Computed values

Compound & Symmetry & Functional & Result \\
\hline
intermetallic Y$_{4}$HfPd$_{15}$ & P4/mmm & DFT (r2SCAN) & interband ε$_{2}$ at 3 eV 22; interband ε$_{2}$ at 5 eV 10 \\
Ho2Au2In & P4/mbm & DFT (r2SCAN) & density of states at the Fermi level 0.58 per eV per atom \\